According to r2SCAN+rVV10, a freestanding HfO$_{2}$ membrane with (111) faces and 6 cation layers, derived from the polar oIII polymorph (Pca2_1) (polar axis c, 1×2 cell, with 2 × (OH⁻ added on the positive face and H⁺ added on the negative face) per 90 Å² cell) (remark: not checked against measurements; sensitive to the arrangement of H; the k-mesh can miss a band edge) has an ionisation energy (polarization's positive face) of 6.51 eV, an ionisation energy (polarization's negative face) of 6.14 eV, an electron affinity (polarization's positive face) of 1.95 eV, an electron affinity (polarization's negative face) of 1.58 eV and a calculated band gap (counting any surface states) of 4.56 eV.